When a neutral S-on-Se antisite in ordered LuSe$_{0.75}$S$_{0.25}$ (space group Pm$\bar{3}$m, no. 221) (32-atom cell, μ$_{i}$ = μ$_{i}$(pure element)) is calculated with r²SCAN+D4, the formation energy is -0.88 eV. When ordered MgSe$_{0.75}$S$_{0.25}$ (space group P$\bar{4}$3m, no. 215) is calculated with SCAN, the energy of mixing ΔE$_{mix}$ (reference states: MgSe and MgS, both in space group F$\bar{4}$3m) is 5.074 meV per atom. When Pb substituting for Ag in SrLa2Ag2Al7 (space group C2/m) (1 in 6) is calculated with PET-MAD-S 1.6 (machine-learned potential), the substitution energy E$_{sub}$ is 0.87 eV. When a (100)-oriented VHfO$_{4}$ surface (space group C2/m, no. 12) (film thickness 12.1 Å) is calculated with vdW-DF-cx, the largest single-site spin moment (m$_{max}$) is 0.931 Bohr magnetons.